| Compound | System | Method | Remark | Result |
|---|---|---|---|---|
| W(110) (clean surface) | O atom (bonded to H and C, and to W of the surface) of intact adsorbed iPrOH, adsorption density 0.88 nm⁻² | PBEsol ΔSCF on r2SCAN+rVV10 geometries | its lab check passed, but had no case like this | O 1s core-electron binding energy (CEBE) from E$_F$ on a scale anchored to one measured line 533.52 eV |
| Sn-doped rutile TiO$_2$ (4 Sn replacing Ti in 8 formula units) | disorder modeled by one quasirandom supercell at zero stress | DFT (PBEsol) | not checked against measurements | formation energy from 0.5 rutile TiO$_2$ and 0.5 rutile SnO$_2$ 84.3 meV per formula unit |
| reaction SiI$_2$CH$_2$CHCH$_2$(a) → SiICH$_2$CHCH$_2$(a) + I(a) on RhSi(011) in the MnP structure with Si termination (axes b < a < c) | - | harmonic transition-state theory on optB88-vdW//rev-vdW-DF2 | the same calculation in rev-vdW-DF2 missed its lab check on barriers; no saddle, as the path falls straight to the products | log10(k$_f$/s⁻¹) at 200 °C 10.9; log10(k$_f$/s⁻¹) at 300 °C 11.2; log10(k$_f$/s⁻¹) at 400 °C 11.5; common logarithm of the rate constant of the back reaction in s⁻¹ per site, at 300 °C and unit coverages 8.1 |
| dissociation of adsorbed SiH into adsorbed H and Si on the Si-terminated IrSi(011) surface (lattice parameters b < a < c) | - | r2SCAN+rVV10//rev-vdW-DF2 | not checked against measurements | surface reaction energy ΔE, each adsorbate in its own cell -0.16 eV |
| amorphous In-Ga oxide (In:Ga = 1:1) | O atom (bonded to 2 In and 1 Ga; 2.65 Å from the defect) at interstitial H (charge -1; as H on metal; nearest metals Ga at 1.8 Å, In at 2.0 Å, In at 2.7 Å, In at 3.1 Å and In at 3.4 Å) | DFT (r2SCAN) | such values missed their lab check; a learned potential made the glass; usually not the lowest form at this charge; includes a lasting rearrangement of the glass | C_Q(¹⁷O) -2.97 MHz; η (EFG) 0.88 |
| InGaZnO$_4$ (amorphous) | Ga atom (neighbours O at 1.84, 1.85 and 1.87 Å; H at 1.69 Å; nearest metal Ga at 2.97 Å; 1.69 Å from the defect) at interstitial H (charge -1; as H on metal; nearest metals Ga at 1.7 Å, Zn at 1.7 Å, Ga at 3.0 Å, In at 3.3 Å and Ga at 3.4 Å) | LAK ΔSCF on r2SCAN geometries | not checked against measurements; a learned potential made the glass; the structure isn't a minimum in HSE06; usually not the lowest form at this charge; without the cell's charged background, about 0.2 eV higher per unit of positive charge | Ga 2p core-level shift (CLS) from the mean Ga binding energy in the pristine film -0.22 eV |
| anatase-type TiO$_2$ with a clean exposed (101) plane | ordered monolayer of the amine C18H39N (R-NH2 → RNH2*, R = octadecyl), grafting density 3.45 molecules/nm², 2 per simulation cell | rev-vdW-DF2 | this kind of calculation missed its lab check; such changes were mostly too negative | work function change upon coating (vacuum level shift, no band bending) -2.18 eV |
| clean NiAl(110) | surface Al atom (bonded to 6 Ni and 4 Al, and to O of the adsorbate; 0.1 Å above the adsorbate-free surface's top heavy atom; one of 2 alike) beside intact adsorbed HCHO, adsorption density 1.08 nm⁻² | RPBE ΔSCF on r2SCAN+rVV10 geometries | its lab check passed, but had no case like this; its calibration, in a metal, may not carry over | Al 2p3/2 core-electron binding energy (CEBE) from E$_F$ on a scale anchored to one measured line 72.87 eV |
| a single Ta adatom on Pt(111) | - | transition-state theory on PBEsol with r2SCAN+rVV10's prefactor | the same calculation in r2SCAN+rVV10 missed its lab check on barriers | single-path hopping rate in the most favorable direction at 25 °C 1.4e+08 s⁻¹; single-path hopping rate in the most favorable direction at 100 °C 1.1e+09 s⁻¹; single-path hopping rate in the most favorable direction at 250 °C 1.1e+10 s⁻¹; single-path hopping rate in the most favorable direction at 400 °C 3.9e+10 s⁻¹ |
| Ru(0001) (clean surface) | F atom (bonded to 3 Ru of the surface; one of 2 alike) of reacted XeF2 (split into Xe (on Ru) and 2 × F (on Ru)), adsorption density 0.99 nm⁻² | PBEsol ΔSCF on r2SCAN+rVV10 geometries | not checked against measurements; other products may be lower | F 1s core-level shift (CLS) from F bound to Xe in gas-phase XeF$_2$ after conversion to the vacuum scale by adding the adsorbate-free surface's work function -3.00 eV |
| atomic F adsorbed on Si(111), with one F on each top Si atom | 0.87/nm² coverage | r2SCAN+rVV10 in VASP | not checked against measurements; an idealized termination; a bond of the surface opens | E$_{ad}$ (negative values indicate attraction to the surface) -3.51 eV; E$_{ad}$ referenced to 0.5 F$_2$ -2.66 eV |
| orthorhombic N$_5$Ta$_3$ | substitutional W impurity at the Ta site, 8f Wyckoff site, 6 N neighbours, mean distance 2.09 Å | DD-RSH-CAM | spin-orbit coupling matters here, and is left out; less sure for a partly filled d or f shell | charge-state transition level (+/0) referenced to the VBM 2.19 eV; charge-state transition level (+/0) under the CBM 0.11 eV |
| gas-phase dissociative ionization e⁻ + GaMe2(SiMe3) → GaMe(SiMe3)⁺ + CH3 + 2 e⁻ | - | PBE0-D3(BJ)//ωB97X-D3(BJ) | not checked against measurements | thermochemical threshold E$_{th}$(0 K) 8.45 eV |
| bromellite (BeO) | beryllium–oxygen divacancy, charge 0, atom: Be with 4 O at 1.56 to 1.70 Å, 2.6 Å from the defect | r2SCAN ΔSCF | such values missed their lab check, which had only other elements | ΔBE(Be 1s) vs. defect-free bulk -0.71 eV; Be 1s initial-state CLS vs. defect-free bulk -0.71 eV; core-hole screening component of the beryllium 1s XPS chemical shift vs. the defect-free crystal 0.00 eV |
| baddeleyite-type HfO$_2$ | substitutional Y impurity at the Hf site, charge 0, spin 1/2, about C1 symmetry, nucleus: O with 3 Hf at 2.04 to 2.15 Å, 2.69 Å from the atom with the most spin | DD-PBE0 on HSE06 geometries | a lower, rearranged state exists | a$_{iso}$(¹⁷O) -1.52 MHz; ¹⁷O dipolar hyperfine coupling T (A∥ = a$_{iso}$ + 2T) -3.74 MHz; C$_Q$(¹⁷O) -0.56 MHz; Voronoi atomic spin population ρ 0.019 electrons |
| wurtzite OZn | vacancy on the O sublattice, charge +1, spin 1/2, about C3v symmetry, nucleus: O with 4 Zn at 1.92 to 2.01 Å, 3.25 Å from the atom with the most spin, mean of 9 alike | r2SCAN on HSE06 geometries | this charge is never the stable one; in a test radical the isotropic part was over 25% off the all-electron value | a$_{iso}$(¹⁷O) -13.5 MHz; ¹⁷O dipolar hyperfine coupling T (A∥ = a$_{iso}$ + 2T) -3.94 MHz |